{"compound": "BaPdSn3", "space_group": "I4mm", "system": "neutral Pd-on-Sn antisite (Pd_Sn) (8-fold site), 25-atom cell, from the pure elements", "method": "PBEsol", "formation energy [eV]": 0.74}
{"compound": "TiMo2S5Se", "system": "I substitutional on S (I_S) (site 1 of 5) in a sheet, 1 in 15", "method": "WC", "remark": "doubtful", "work function [eV]": 5.55}
{"compound": "Ba3Au4Cu2", "space_group": "C2/m", "method": "PBEsol", "volume [Å³/atom]": 26.0}
{"compound": "Ti3In (111) surface", "space_group": "Pm-3m", "system": "9.5 Å film", "method": "HSE03", "calculated band gap [eV]": 0.00}